Simulation summary

When HfCrP(10-10) (P-62m, hexagonal) (22.7 Å thick film) is calculated with r2SCAN (remark: doubtful: it includes the strain energy of another functional's geometry), the surface formation energy is 2.10 J/m2.
When Fe substituting for Mn in MnAgIn2Te4 (I-42m, tetragonal) (1-in-4 replacement) is calculated with PBEsol, the density of states within about 0.4 eV of the Fermi energy is 0.341 states/eV per atom, the spin polarization near E_F is -68.07 %, the net μ_spin per cell is 15.41 μ_B and the maximum local spin moment is 4.006 μ_B.
When a neutral Mn vacancy in TiV2Mn (Immm, orthorhombic) (36-atom simulation cell) is calculated with r2SCAN, the density of states within about 0.4 eV of the Fermi energy is 1.020 states/eV per atom.
When Ga6Al2P3As5 (Pm, monoclinic) is calculated with HSE06, the theoretical widest band gap in the vicinity of the Fermi level is 1.938 eV and the theoretical E_LUMO − E_HOMO is 1.938 eV.
We ran PET-OMat-S (machine-learned potential) on Tl2TeCl4IBr (I4, tetragonal) and found that its Γ-point frequency of the computational cell's topmost phonon branch is 254.4 cm⁻¹ and its mixing energy relative to Tl2TeCl4I2 and Tl2TeCl4Br2 in the I4/m structure is 1.897 meV/atom.
We ran Hartree-Fock on In substituting for Tl (site 1 of 2) in NaLaTl2I6 (R3, rhombohedral) (x_In = 25%) and found that its theoretical widest band gap in the vicinity of the Fermi level is 9.431 eV and its theoretical E_LUMO − E_HOMO is 9.431 eV.
We ran MACE-MPA-0 (machine-learned potential) on Fe3CoNi3 (R3m, rhombohedral) and found that its Hill-averaged shear modulus G_H is 70.17 GPa, its E_Hill is 185.8 GPa, its elastic stiffness c11 is 289.4 GPa, its elastic stiffness c12 is 119.7 GPa, its elastic stiffness c13 is 101.5 GPa and its elastic stiffness c33 is 359.9 GPa.
When V substituting for W (site 2 of 3) in W7Mo5 (Cmmm) (1 in 14) is calculated with r2SCAN+D3(BJ), the substitutional energy is -0.47 eV.